Computed values

We ran r2SCAN on orthorhombic TiPt in No. 62 and found that its Fermi-level density of states is 0.561 per eV per atom. We ran PBE on calcite-type vanadium borate in No. 167 and found that its Fermi-level density of states is 0.39 per eV per atom.